First-principles data

Compound; System; Functional; Remark; ΔZPE_ads (pre-reaction state) [eV]
α-cristobalite SiO2(101) surface with 4.9 single silanol groups/nm²; "reaction O-W(NtBu)2(NMe2)* + NH2 → O-W(NtBu)2(NMeCH2)* + NH3 (hydrogen abstraction by a radical; following O-H* + W(NtBu)2(NMe2)2 → O-W(NtBu)2(NMe2)* + HNMe2; the grafted W is bonded to one O of the surface), cell area 1.63 nm²"; r2SCAN+rVV10; no other adsorption site was searched; 0.04